Calculated properties

Task: estimate the DFT (r2SCAN) result for the point defect Se_S (site 1 of 4) in Sn3TaS8 (P2/m, #10) (1 in every 16 substituted) (remark: doubtful: it includes the strain energy of another functional's geometry).
Answer: substitutional energy 0.2 eV

Task: estimate the r2SCAN+SOC result for a (11-20)-oriented surface of RhLiRb2Br6 (P-3m1, #164) (film thickness 14.5 Å) (remark: doubtful: it includes the strain energy of another functional's geometry).
Answer: surface energy per unit area 0.2 J m-2

Q: What does r2SCAN+rVV10 give for Pd substituting for Co in CoSi4 (I4/mmm) (1 in 5)?
A: The substitutional energy is 1.4 eV.

Task: estimate the PBEsol+D3(BJ) result for rock-salt InAs (Fm-3m) (remark: doubtful: it includes the strain energy of another functional's geometry).
Answer: enthalpy of formation -0.1 eV atom⁻¹
Experimentally, InAs (F-43m) has a formation enthalpy of -58.6 kJ/mol, or -0.304 eV/atom (298 K).